Computed values

- ordered Cs0.5Na2.5Bi [P3m1, trigonal], neutral Na antisite on the Bi site (11-fold site), 32-atom host supercell, chemical potentials taken from the elemental phases: PET-OMat-S (machine-learned potential) defect formation energy 1.94 eV
- TiWRh3Co3 [P-4m2], neutral W-on-Rh antisite (next to 4 Co, 4 Rh and 4 Ti), 32-atom cell, from the pure elements: WC (remark: doubtful: it includes the strain energy of another functional's geometry) defect formation energy 1.61 eV
- strontium scandate [Cmcm, orthorhombic], neutral O monovacancy (next to 4 Sc), 42-atom host supercell, chemical potentials taken from the elemental phases: DFT (PBEsol) defect formation energy 6.60 eV
- As4 Ga4 In1 Sb1 [Cm, monoclinic], neutral As monovacancy (site 4 of 4), 30-atom host supercell, chemical potentials taken from the elemental phases: r2SCAN meta-GGA defect formation energy 3.73 eV
- C2 Mo1 Ta1 [P-3m1, trigonal], neutral Mo monovacancy, 36-atom host supercell, chemical potentials taken from the elemental phases: HSE06 hybrid DFT (remark: doubtful: it includes the strain energy of another functional's geometry) defect formation energy 5.28 eV
- Mo3 Ta1 W8 [C2/m, monoclinic], neutral W antisite on the Mo site (next to 1 Mo and 7 W), 36-atom host supercell, chemical potentials taken from the elemental phases: PET-OMat-S (machine-learned potential) defect formation energy -0.01 eV
- S5 Se1 Zn6 [C2, monoclinic], neutral Se antisite on the S site (site 1 of 3), 36-atom host supercell, chemical potentials taken from the elemental phases: HSE06 hybrid DFT defect formation energy 0.24 eV
- Ge3 Sb2 Se1 Te5 [Cm, monoclinic], neutral Te monovacancy (site 5 of 5), 33-atom host supercell, chemical potentials taken from the elemental phases: rVV10 defect formation energy 1.97 eV
- Al4 Cd1 P4 Se1 [R3m, rhombohedral], neutral Al self-interstitial, 40-atom host supercell, chemical potentials taken from the elemental phases: r²SCAN+D3(BJ)-ATM (remark: doubtful: it includes the strain energy of another functional's geometry) defect formation energy 3.64 eV
- In1 Sn4 Sr1 [Immm, orthorhombic], neutral Sr monovacancy, 24-atom host supercell, chemical potentials taken from the elemental phases: r²SCAN+SOC (remark: doubtful: it includes the strain energy of another functional's geometry) defect formation energy 2.93 eV
- Mg3 Rh1 Zn8 [Cm, monoclinic], neutral Zn monovacancy (site 1 of 4), 36-atom host supercell, chemical potentials taken from the elemental phases: PET-MAD-S 1.6 (machine-learned potential) defect formation energy 0.48 eV
- Bi1 Sb2 Te3 [P-3m1, trigonal], neutral Te monovacancy (next to 3 Bi and 3 Sb), 48-atom host supercell, chemical potentials taken from the elemental phases: rVV10 defect formation energy 1.82 eV
- Mo1 Rh2 Zn1 [P4/mmm, tetragonal], neutral Mo antisite on the Zn site, 32-atom host supercell, chemical potentials taken from the elemental phases: DFT (PBEsol) defect formation energy 1.04 eV
- Pb2 Sr1 Te3 [P-3m1, trigonal], neutral Te monovacancy (next to 3 Pb and 3 Sr), 24-atom host supercell, chemical potentials taken from the elemental phases: HSE06 hybrid DFT defect formation energy 3.08 eV
- Ge5 Si7 [P2, monoclinic], neutral Si monovacancy (site 3 of 5), 48-atom simulation cell, Ge-rich chemical potentials: AM05 (remark: doubtful: it includes the strain energy of another functional's geometry) defect formation energy 2.86 eV
- Cd1 Pb2 S3 [P-3m1, trigonal], neutral Pb monovacancy, 24-atom host supercell, chemical potentials taken from the elemental phases: r2SCAN meta-GGA defect formation energy 2.57 eV
- ordered Cd0.75Zn0.25S [Pm, monoclinic], neutral Cd monovacancy (site 2 of 6), 32-atom host supercell, chemical potentials taken from the elemental phases: SevenNet-l3i5+D3(BJ) (machine-learned potential) defect formation energy 3.23 eV
- Nb1 Ru6 Ti1 [P4/mmm, tetragonal], neutral Ru antisite on the Nb site, 32-atom host supercell, chemical potentials taken from the elemental phases: PET-MAD-S 1.6 (machine-learned potential) defect formation energy 1.25 eV
- calcium tungstate [P2/c, monoclinic], neutral W monovacancy, 24-atom host supercell, chemical potentials taken from the elemental phases: DFT-LDA defect formation energy 12.54 eV
- MgSc2In [Fm-3m], neutral Mg-on-Sc antisite, 32-atom cell, from the pure elements: r²SCAN+D3(BJ)-ATM defect formation energy 0.52 eV
- InAl3PAs3 [P3m1], neutral Al vacancy (site 1 of 3), 32-atom cell, from the pure elements: DFT-LDA (remark: doubtful: it includes the strain energy of another functional's geometry) defect formation energy 4.39 eV
- FeCoAl [P3m1], neutral Fe-on-Co antisite (14-fold site), 36-atom cell, from the pure elements: r²SCAN+rVV10 defect formation energy 0.46 eV
- BaCuCrAs2 [I-4m2], neutral Cr-on-As antisite, 25-atom cell, from the pure elements: DFT-LDA (remark: doubtful: it includes the strain energy of another functional's geometry) defect formation energy 5.08 eV
- Mo1 Nb3 W2 [P4mm, tetragonal], neutral Mo antisite on the Nb site (next to 4 Mo and 4 W), 24-atom host supercell, chemical potentials taken from the elemental phases: DFT (PBEsol) defect formation energy 0.05 eV